DFT results

AgZn2BO4 in I-42m, (100) surface, 11.8 Å film | LAK | ionization potential: 6.71 eV
La$_{2}$ZnPtO$_{6}$ in R$\bar{3}$, (11$\bar{2}$0) slab, t$_{film}$ = 8.5 Å | PBEsol | ionization potential: 5.48 eV
trigonal ThCs2I6 in P-3m1, (10-10) surface plane, 14.5-Å-thick slab | HSE06 | ionization potential: 6.29 eV
InGaPAs in Pmm2, (010) slab, t$_{film}$ = 18.3 Å | LDA | ionization potential: 4.97 eV
Sn$_{3}$Ge$_{2}$Si in Cm, (010) slab, 8.6 Å layer with hydrogen surface passivation | PBEsol | ionization potential: 4.58 eV
SrPO3F in P21/c, (001) surface, 6.9 Å film | PBEsol | ionization potential: 6.94 eV
Rb$_{2}$MgCl$_{2}$I$_{2}$ in I4/mmm, (100) slab, t$_{film}$ = 7.6 Å | r²SCAN+rVV10 | ionization potential: 5.45 eV
RbAlSbH in R3m, (11$\bar{2}$0) slab, t$_{film}$ = 8.7 Å | r²SCAN+SOC | ionization potential: 3.75 eV